Simulation summary

* purple plague [Fm-3m], Cl trapped at a vacancy of Al, Cl coordinated by 4 Au and 6 Al, vacancy formation energy included, Cl from HCl releasing H2, removed Al referenced to elemental Al: r2SCAN+rVV10 on rescaled r2SCAN geometries (remark: not checked against measurements) solution energy (without zero-point energy) 2.74 eV, solution energy (with zero-point energy from r2SCAN) 2.72 eV
* wurtzite-type AlN with calcium substituted on 8.33% and titanium on 8.33% of the cation sites, (0001) layer biaxially strained by +1%, one Al40Ca4Ti4N48 quasirandom cell, no configurational averaging: LDA (remark: the same calculation in r2SCAN+rVV10 missed its lab check) optical permittivity perpendicular to c 5.10, optical permittivity along c 5.42
* the gas-phase dissociative ionization e⁻ + Nb(SH)3 → Nb(SH)2 + SH⁺ + 2 e⁻: PBE0-D3(BJ)//ωB97X-D3(BJ) (remark: not checked against measurements; the neutral has a lower form) thermochemical threshold energy at 0 K 13.89 eV
* the gas-phase dissociation TiH2⁺ (rearranged) → TiH + H⁺: ωB97M-V//ωB97X-D3(BJ) (remark: not checked against measurements) dissociation energy at 0 K 9.30 eV
* wurtzite-type AlN with magnesium substituted on 25% and vanadium on 12.5% of the cation sites, stress-free, Al30Mg12V6N48 SQS supercell, one configuration: r2SCAN (remark: the gap is narrow, which makes responses unsure) longitudinal sound speed along c at open circuit 9.18 km/s
* Si3N4, recoiling Si atom, β-Si3N4 structure, bonded to 4 N, 182-atom cell at 0 K, kicked about 3° off [11-20], 25° from pointing at a bonded neighbour, on a line that passes 0.7 Å from the N atom 1.6 Å ahead, one trajectory after a recoil of 39.1 eV: r2SCAN molecular dynamics potential energy over the perfect crystal's (at 36.65 fs) 28.54 eV, potential energy over the perfect crystal's (at 56.15 fs) 32.30 eV, potential energy over the perfect crystal's (at 82.54 fs) 26.57 eV, potential energy over the perfect crystal's (at 123.12 fs) 21.12 eV, potential energy over the perfect crystal's (at 186 fs) 19.67 eV, potential energy over the perfect crystal's (at 276.76 fs) 18.82 eV
* gas-phase dissociative electron attachment e⁻ + As(OMe)2 → As(OMe)⁻ + OCH3: CCSD(T)//ωB97X-D3(BJ) (remark: not checked against measurements) thermochemical threshold energy at 0 K 2.19 eV
* non-crystalline In–Ga–Zn oxide with [In]:[Ga]:[Zn] = 2:1:3, H atom (neighbours Zn at 1.83 Å (which has 4 O), Zn at 1.88 Å (4 O); nearest O at 2.20 and 2.26 Å) with the most spin in its sphere at interstitial H (charge 0; as H on metal; nearest metals Zn at 1.8 Å, Zn at 1.9 Å, Zn at 2.6 Å, Ga at 2.6 Å and Zn at 3.0 Å): LAK on r2SCAN geometries (remark: a learned potential made the glass; the structure isn't a minimum in HSE06; this form is never the stable one in HSE06) isotropic ¹H hyperfine coupling 929 MHz, principal ¹H hyperfine value (smallest in size) 927 MHz, principal ¹H hyperfine value (middle in size) 929 MHz, principal ¹H hyperfine value (largest in size) 930 MHz
* C2F4 on the bare copper (111) surface, coverage 1.14 × 10¹⁴ cm⁻², molecular state: rev-vdW-DF2 shortest bond from adsorbate C to surface Cu 2.00 Å
* uncovered (110) face of molybdenum, Si atom (in H6NSi3; bonded to 2 H and N, and to 2 Mo of the surface; one of 3 alike) of reacted trisilylamine (split into H7NSi3 (on Mo) and 2 × H (on Mo)), θ = 0.89 nm⁻²: r2SCAN+rVV10 (remark: other products may be lower) shortest bond length Si-H 1.49 Å, longest bond length Si-H 1.62 Å, bond length Si-N 1.81 Å, shortest bond length Si-Mo (to the surface) 2.56 Å, longest bond length Si-Mo (to the surface) 2.62 Å, height above the adsorbate-free surface's top heavy atom 2.1 Å
* a-SiC:H (42 at.% H, Si40C44H60), reaction Si-H + H2 → Si-H + H2 of one molecule with one Si-H bond, lowest of all such bonds tested: r2SCAN on r2SCAN+rVV10 geometries (remark: barely checked against measurements; the glass is a bond-switching model; probably about 0.2 eV too low, to judge by coupled cluster on molecules) transition-state energy (relative to the free gas and the empty glass) 2.37 eV
* diamond cubic Si [Fd-3m], Zn on Si's site next to a vacancy of Si, charge -2, spin 1, about C3v symmetry, nucleus: Si with 3 Si at 2.37 Å, with the most spin, mean of 3 alike: PBEsol on HSE06 geometries (remark: the isotropic part lacks core polarization) isotropic ²⁹Si hyperfine coupling a -187 MHz, axial ²⁹Si hyperfine coupling b (A∥ = a + 2b) -11.7 MHz